Task: estimate the hybrid DFT (HSE06) result for Te on the I site in a sheet of RhClI2 (sublattice concentration 1/16).
Answer: computed widest gap in the density of states around EF 1.648 eV, computed ε(lowest unoccupied) − ε(highest occupied) 1.648 eV, net spin magnetization integrated over the cell 1 μ_B and largest local spin magnetic moment μ_spin 0.441 μ_B

Task: estimate the hybrid DFT (HSE06) result for NaAuPbSe2 in P-1.
Answer: computed widest gap in the density of states around EF 1.429 eV and computed ε(lowest unoccupied) − ε(highest occupied) 1.429 eV

Task: estimate the DD-RSH-CAM result for BiAgBaTe3 in P2_1/m, no. 11.
Answer: computed widest gap in the density of states around EF 1.367 eV and computed ε(lowest unoccupied) − ε(highest occupied) 1.367 eV

Q: What does DD-RSH-CAM give for Cl substituting for I (1-fold site) in TeI4 in P-1 (1 in 24)?
A: The computed widest gap in the density of states around EF is 1.920 eV and the computed ε(lowest unoccupied) − ε(highest occupied) is 1.920 eV.

Q: What does hybrid DFT (HSE06) give for neutral interstitial F in InSc2F7 in Cmmm, no. 65 (30-atom supercell)?
A: The computed widest gap in the density of states around EF is 2.678 eV, the computed ε(lowest unoccupied) − ε(highest occupied) is 1.966 eV, the net spin magnetization integrated over the cell is 1 μ_B and the largest local spin magnetic moment μ_spin is 0.270 μ_B.

Q: What does DFT (r2SCAN) give for a neutral P antisite on the Ga site (site 4 of 5) in Al2Ga5P7 in R3m, no. 160 (42-atom supercell)?
A: The computed widest gap in the density of states around EF is 0.791 eV and the computed ε(lowest unoccupied) − ε(highest occupied) is 0.269 eV.

Task: estimate the hybrid DFT (HSE06) result for Se substituting for As (next to 4 Ga) in Ga4BAs5 in I-4 (1 in 15).
Answer: computed widest gap in the density of states around EF 1.631 eV and computed ε(lowest unoccupied) − ε(highest occupied) 0.000 eV

Q: What does DD-PBE0 give for Pb on the Ge site in Zr3GeO8 in I-42m, no. 121 (sublattice concentration 1/4)?
A: The computed widest gap in the density of states around EF is 4.949 eV and the computed ε(lowest unoccupied) − ε(highest occupied) is 4.949 eV.

Q: What does hybrid DFT (HSE06) give for K2FeC4O4 in Fddd?
A: The computed widest gap in the density of states around EF is 4.643 eV and the computed ε(lowest unoccupied) − ε(highest occupied) is 4.643 eV.

Task: estimate the DFT (r2SCAN) result for the neutral S vacancy in BiCsSTe in R3m, no. 160 (28-atom supercell).
Answer: computed widest gap in the density of states around EF 1.031 eV and computed ε(lowest unoccupied) − ε(highest occupied) 0.785 eV

Q: What does hybrid DFT (HSE06) give for Pd on the Si site in HP3-silicon disulfide (sublattice concentration 1/8)?
A: The computed widest gap in the density of states around EF is 2.137 eV, the computed ε(lowest unoccupied) − ε(highest occupied) is 0.993 eV, the net spin magnetization integrated over the cell is 2 μ_B and the largest local spin magnetic moment μ_spin is 0.528 μ_B.

Q: What does hybrid DFT (HSE06) give for In substituting for B in B2CS in I-42d (1 in 32)?
A: The computed widest gap in the density of states around EF is 2.031 eV and the computed ε(lowest unoccupied) − ε(highest occupied) is 2.031 eV.

Q: What does MS1 give for Ge2N2O in Cmc2_1, no. 36?
A: The computed widest gap in the density of states around EF is 3.276 eV and the computed ε(lowest unoccupied) − ε(highest occupied) is 3.276 eV.

Task: estimate the RS-DDH result for Cd3Zn5Se8 in Pmm2.
Answer: computed widest gap in the density of states around EF 1.959 eV and computed ε(lowest unoccupied) − ε(highest occupied) 1.959 eV

Q: What does TPSSh give for Ta3O7F in Cmmm, no. 65?
A: The computed widest gap in the density of states around EF is 3.135 eV and the computed ε(lowest unoccupied) − ε(highest occupied) is 3.135 eV.

Q: What does SOGGA give for Mo substituting for W in ScInW2O8 in P-3m1 (8.33% Mo)?
A: The computed widest gap in the density of states around EF is 3.632 eV and the computed ε(lowest unoccupied) − ε(highest occupied) is 3.632 eV.